Simulation summary

crystal	system	functional	result
gaseous RuEt(CO)	name: carbonyl(ethyl)ruthenium	ωB97M-V//ωB97X-D3(BJ)	Ru 4d share of the orbital emptied by vertical ionization 96 %; root-mean-square radius of the orbital emptied by vertical ionization 1.1 Å
gaseous RuF2(CO)	name: carbonyldifluororuthenium	ωB97M-V//ωB97X-D3(BJ)	Ru 4d share of the orbital emptied by vertical ionization 59 %; F 2p share of the orbital emptied by vertical ionization 27 %; O 2p share of the orbital emptied by vertical ionization 8 %; root-mean-square radius of the orbital emptied by vertical ionization 1.5 Å
gaseous Ru(CO)3(N2)	name: tricarbonyl(dinitrogen)ruthenium	ωB97M-V//ωB97X-D3(BJ)	Ru 4d share of the orbital emptied by vertical ionization 78 %; Ru 5s share of the orbital emptied by vertical ionization 10 %; C 2p share of the orbital emptied by vertical ionization 6 %; O 2p share of the orbital emptied by vertical ionization 5 %; root-mean-square radius of the orbital emptied by vertical ionization 1.4 Å
gaseous Ru(NH2)	name: amidoruthenium	ωB97M-V//ωB97X-D3(BJ)	Ru 4d share of the orbital emptied by vertical ionization 96 %; root-mean-square radius of the orbital emptied by vertical ionization 1.1 Å